First-principles data

PBEsol+SOC gives the neutral cesium vacancy (Vac_{Cs}) in Cs2NaVI6 (cesium sodium vanadium iodide) (#164) (30-atom cell) a density of states within about 0.4 eV of the Fermi level of 0.520 states/eV per atom, a net spin moment of the cell of 5.125 μB, a largest spin moment on one atom of 1.773 μB and a largest orbital moment on one atom, in size of 0.136 μB.
DFT (LDA) gives SiSnBi (#8) (remark: doubtful) a density of states within about 0.4 eV of the Fermi level of 0.476 states/eV per atom.
rev-vdW-DF2 predicts that the (100) surface of MgPdGa (I4mm) (8.1 Å film) has a work function of 4.02 eV.
DFT-r2SCAN predicts that Zn substituting for Pd (site 2 of 3) in Zr3Pd4 (R-3) (1 in 16) has a density of states within about 0.4 eV of the Fermi level of 0.710 states/eV per atom.
SevenNet-l3i5+D3(BJ) (machine-learned potential) predicts that chalcopyrite AlAgS2 has a bulk modulus of 72 GPa.
DFT-PBEsol gives a (001)-oriented film of Au-Ag-In compound Au4Ag3In2 (about 8 Å thick (on the ordered crystal's own axes), with Sn for the outermost Ag) a work function of 4.63 eV.
HISS gives a freestanding sheet of Sr2CaI6 (strontium calcium iodide) an ionization energy of 7.94 eV.
DFT-PBEsol predicts that Ga substituting for Bi in Y2BiO2 (I4/mmm) (1 in 5) has a substitution energy of 1.50 eV.
GAM gives neutral selenium on the tin site (SeSn) (site 2 of 2) in Ta2Sn3Se10 (tantalum tin selenide) (#2) (30-atom cell, from the pure elements) (remark: doubtful: it includes the strain energy of another functional's geometry) a formation energy of 1.63 eV.
DFT-PBEsol gives oxygen-site phosphorus (PO) (next to 2 Ru) in Ba3ZrRu2O9 (barium zirconium ruthenium oxide) (#194) (1 in 18) a density of states within about 0.4 eV of the Fermi level of 0.421 states/eV per atom.
DFT-HSE06 gives the (10-10) surface of GdPdTl (P-62m) (6.7 Å film) a density of states within about 0.2 eV of the Fermi level of 0.621 states/eV per atom, a spin polarisation near the Fermi level of 30.86 % and a largest spin moment on one atom of 7.320 μB.
r2SCAN+D3(BJ)-ATM gives the neutral scandium vacancy (VSc) (14-fold site) in Sc4CSb2 (#139) (35-atom cell) a density of states within about 0.4 eV of the Fermi level of 0.649 states/eV per atom.
N12 predicts that a (010)-oriented surface of CaMg5Se6 (calcium magnesium selenide) (#12) (5.9 Å film) has a work function of 4.33 eV.
DFT-HSE06 predicts that a (110)-oriented surface of Rh-Pd-Ni-Al compound RhPdNiAl (#216) (4.2 Å film) has a net magnetic moment of 0.36 μB/atom.
DFT-PBEsol predicts that the neutral gallium vacancy (VGa) in Ru-Co-Ga compound RuCoGa2 (#225) (32-atom cell) has a density of states within about 0.4 eV of the Fermi level of 0.946 states/eV per atom.
DFT-HSE06 predicts that a neutral As vacancy in SrRh6SiAs3 (P-6m2) (33-atom cell, from the pure elements) (remark: doubtful: it includes the strain energy of another functional's geometry) has a formation energy of 2.95 eV.